At the r2SCAN meta-GGA level, IrNi4Sc5 [#123] shows a ⟨q_Bader⟩(Sc) of 1.52 e, a ⟨q_Bader⟩(Ni) of -1.45 e and a ⟨q_Bader⟩(Ir) of -1.79 e.
At the r2SCAN meta-GGA level, Li2HfTiRh2Sn2 [P-4m2] shows a conduction-band effective mass of 2.30 m_0.
According to r2SCAN shifted to the HSE06 gap + SOC, LiFrF2 [#15] has an index of refraction at 589 nm for light polarized 5° from the c-axis of 1.55, a refractive index at 589 nm nearly normal to the bc plane of 1.56 and a refractive index n along [010] at λ = 589 nm of 1.56.
According to r2SCAN meta-GGA, RhTbGe2 [#71] has an interband imaginary permittivity ε″ at 0.5 eV of 46, an interband imaginary permittivity ε″ at 0.75 eV of 31, an interband imaginary permittivity ε″ at 1 eV of 26, an interband imaginary permittivity ε″ at 1.25 eV of 21, an interband imaginary permittivity ε″ at 1.5 eV of 19 and an interband imaginary permittivity ε″ at 2 eV of 16.
According to r2SCAN+rVV10, TiHgRb2S4 [#70] has a magnitude of the Ti quadrupole coupling constant of 8.33 MHz, a highest Ti NQR frequency of 1.74 MHz, a Vzz(S) of 9.22 ×10²¹ V/m², an electric field gradient asymmetry η at the sulfur nucleus of 0.22, a magnitude of the S quadrupole coupling constant of 15.5 MHz and a highest S NQR frequency of 7.80 MHz.
At the r2SCAN meta-GGA level, BiZn2Au2 [#139] shows a D(EF) of 0.35 per eV per atom.
At the r2SCAN meta-GGA level, Pb3(PO4)2 [C2/c] shows a C11 of 49.3 GPa, a C12 of 29.7 GPa, a C13 of 19.9 GPa, a C22 of 87.7 GPa, a C23 of 43.4 GPa and a C33 of 91.9 GPa.
At the r2SCAN meta-GGA level, Ir6Fe5W [#71] shows a ⟨q_Bader⟩(W) of 1.14 e, a ⟨q_Bader⟩(Fe) of 0.73 e and a ⟨q_Bader⟩(Ir) of -0.80 e.
According to r2SCAN shifted to the HSE06 gap, Na2UO2Se2 [C2/m] has a calculated absorption edge offset above Eg of 0.13 eV, an optical absorption edge at 10 μm⁻¹ (direct transitions only) of 2.13 eV, an α_dir(589 nm) of 5.9 per μm and an ideal solar cell efficiency for a 0.5 μm thick absorber with direct absorption only of 20.0 %.
According to r2SCAN meta-GGA, Al2GaPd4La [#166] has an unscreened free-electron (Drude) plasma energy of 4.98 eV, a minimum Drude plasma frequency over polarization directions of 3.67 eV, an energy of the lowest plasmon mode of 12.54 eV, a plasmonic FOM (−Re ε/Im ε) at 633 nm of 1.2, a percentage of solar radiation absorbed by an opaque slab of 33 % and a visible light transmission (VLT) through a 10 nm film of 45 %.
At the r2SCAN meta-GGA level, ZnBaSi [#194] shows a ⟨q_Bader⟩(Ba) of 1.25 e, a ⟨q_Bader⟩(Zn) of -0.16 e and a ⟨q_Bader⟩(Si) of -1.09 e.
According to r2SCAN+rVV10, CdCa5Se6 [#12] has an effective electron mass at 2° to the a* axis of 0.34 m_0, an electron mass 2° off the c-axis of 0.41 m_0 and an electron effective mass me* along the b direction of 0.42 m_0.